{"compound": "interstitial O near the interface of amorphous Al2O3 on amorphous InGaZnO4", "system": "1.5 Å into the amorphous InGaZnO4 from interface 1, bonded to 1 O at charge +2, bonded to 1 Al + 1 Ga at charge -2", "method": "HSE06", "remark": "one site in one model; the glass itself may hold the carrier; includes a wider rearrangement of the stack; not converged with the cell's size; this method missed its lab check; includes rebonding", "vertical level above valence band of amorphous InGaZnO4 (charge +2 to +1) [eV]": 2.81, "relaxation energy after the vertical transition (charge +2 to +1) [eV]": 1.98, "mass-weighted displacement ΔQ between the charge states (+2/+1) [amu^½ Å]": 23.5}
{"compound": "near-interface oxygen vacancy in a-SiO2/a-InGaZnO4, structural model 2", "system": "layer: amorphous InGaZnO4, distance from interface 1: 1.2 Å, bonded atoms: 1 In + 2 Zn", "method": "HSE06", "remark": "one site in one model; a metastable level; the glass itself may hold the carrier; this method missed its lab check; includes rebonding", "vertical level above valence band of amorphous InGaZnO4 (charge +1 to 0) [eV]": 3.20, "relaxation energy after the vertical transition (charge +1 to 0) [eV]": 1.07, "vertical level above valence band of amorphous InGaZnO4 (charge 0 to +1) [eV]": 0.56, "relaxation energy after the vertical transition (charge 0 to +1) [eV]": 1.57, "mass-weighted displacement ΔQ between the charge states (+1/0) [amu^½ Å]": 9.1}